Q: What does PBEsol give for Zn₅MgS₃Te₃ in P3m1?
A: The volume is 24 Å³ per atom.

Task: estimate the PBEsol result for Nb4C3N in Cmmm.
Answer: volume 11 Å³ per atom